## tetragonal TiRh$_3$Zn$_2$ intermetallic (P4/mmm, No. 123)
DFT (r2SCAN) results
color coordinate L*: 75
a* value: 3
b*: -4
CIELAB chroma C*: 5